Simulation summary

Calculations on TaKO3 (space group No. 221) (cubic perovskite, (001)[110] shear, remaining stress components relaxed) with DFT-r2SCAN (remark: past the first instability in r2SCAN) yield an elastic strain energy per atom at a shear strain of 28% of 349.3 meV/atom, an elastic strain energy per atom at a shear strain of 31.5% of 444.4 meV/atom, an elastic strain energy per atom at a shear strain of 35% of 549.3 meV/atom, an elastic strain energy per atom at a shear strain of 38.5% of 660.5 meV/atom, an elastic strain energy per atom at a shear strain of 42% of 774.7 meV/atom and an elastic strain energy per atom at a shear strain of 45.5% of 888.0 meV/atom. Calculations on a F–vacancy defect pair (F_i–Vac_Cu) in Al2Cu (space group No. 140) (in a hole beside the vacant site) with RPBE (remark: not checked against measurements) yield a formation energy relative to that of another arrangement of the same pair of -0.10 eV, a ΔEf relative to the most stable F site (Cu-rich limit set by E_f = 0 for a native defect) of 1.28 eV, a ΔEf relative to the most stable F site (Al-rich limit set by E_f = 0 for a native defect) of 0.52 eV and an E_f − E_f,min for F sites at mid-range chemical potentials of 0.90 eV. Calculations on a Mg–Ta defect pair (MgHf–TaHf) in HfO2 (space group No. 29) (charge 0, spin 1/2, about C1 symmetry, nucleus: O with 1 Mg at 2.10 Å and 2 Hf at 2.24 Å, with the most spin) with PBEsol on HSE06 geometries (remark: this charge is never the stable one; the electron may be partly the host's own) yield a ¹⁷O A_iso of -25.5 MHz, a ¹⁷O dipolar hyperfine coupling T (A∥ = a_iso + 2T) of -91.1 MHz, a nuclear quadrupole coupling constant of ¹⁷O of -9.56 MHz and a net spin within the atom's Voronoi cell of 0.617 electrons. Calculations on the Si–N bond-breaking reaction of Si(NHSiH3)2(NH2)-NHSiH3 (a cluster representing silicon nitride) with HF and HCl in water (1 M pre-complexed etchant, +3 explicit H2O, associative route) with ωB97M-V/C-PCM//B3LYP-D4 (remark: this method missed its lab check; the change with temperature is unreliable; ωB97M-V's Si-N barriers are far below those from measured etch rates) yield a log10(k_Eyring/s⁻¹) per bond at 80 °C with 1 mol/L pre-associated etchant of 8.1.